Simulation summary

r²SCAN+rVV10 gives the reaction Hf-O + CH3OH → Hf-OCH3 + H-O of one molecule with one Hf-O bond in non-crystalline HfO2 (at the top of the reaction barrier for one typical 2.2 Å bond, first shell of the attacked Hf: 8 O, of the leaving O: 3 Hf at 103° and 144° to the bond) (remark: a learned potential made the glass; other bonds change too; the attacked bond doesn't fully break) a Bader charge of the attacked Hf of 2.65 e, a Bader charge of the leaving O of -1.34 e, a Bader charge of the molecule's O of -1.24 e and a Bader charge of the transferred H of 0.64 e.